First-principles data

We ran SOGGA on Zn2VO4 in Fd-3m and found that its formation energy is -1.75 eV per atom.